intermetallic Mg₈Au₆Al (space group Pm3̄m, no. 221) was studied in r²SCAN, where its V/N equals 18 A^3/atom.

Sr₇CoTi₆Ir₂O₂₄ (space group P1, no. 1) was studied in HSE06, of the electrons alone, at long wavelengths, where its refractive index equals 2.380 and its optical birefringence equals 0.095.

Within r²SCAN+rVV10, intermetallic CaYIr₄ (space group F4̄3m, no. 216) is found to have a heat of formation of -0.7 eV atom⁻¹.

Within r²SCAN, L10 MnPd (space group P4/mmm, no. 123) is found to have a calculated density of 9.12 g/cm^3, a decomposition energy ΔEd (compound minus competing phases) of -79 meV/atom, an energy of cohesion of 4.21 eV atom⁻¹ and a density of states at the Fermi level of 0.11 per eV per atom.